Computed values

DFT-PBEsol predicts that Au substituting for Zn in MgZnTe2 (space group P-4m2) (1 in 8) has a length of lattice vector a of 4.425 Å, a unit-cell edge length c of 6.270 Å, an average bond length at the dopant site (4 nearest neighbors) of 2.714 Å and a lattice volume change on a per-atom basis of 0.289 %.
DFT-PBEsol gives Sc3BiO4S2 (space group Amm2) an electron effective mass m* of 0.99 m₀.
HSE06@PBE predicts that the (100) surface of CaLi2SiO4 (space group I-42m) (d_slab = 12.6 Å) (remark: doubtful: the cell may not be fully relaxed) has an E_vac − E_VBM of 8.2 eV.
DFT-PBEsol predicts that a neutral Hf-on-Ta antisite (site 3 of 3) in Hf2Ta3NbC6 (space group Pm) (24-atom cell, from the pure elements) has an energy of formation of -0.7 eV.
PW91 predicts that the (11-20) surface of PtSrAs (space group P63/mmc) (d_slab = 10.7 Å) has a vacuum work function of 3.8 eV.
DFT-PBEsol predicts that the (100) surface of Ir3Li (space group Imm2) (d_slab = 8.0 Å) has a density of states within about 0.2 eV of the Fermi energy of 0.868 states/eV per atom.
r2SCAN+rVV10 gives GaAlSb2 (space group Cm) (remark: doubtful: the cells may differ in a second way, such as a distortion that only some of them made, so their differences needn't come from the stated change) a density of states within about 0.4 eV of the Fermi energy of 0.347 states/eV per atom.
DFT (r2SCAN) predicts that Zr substituting for Ti in TiTaSi4 (space group C2) (1 in 5) has an energy of substitution of 0.0 eV.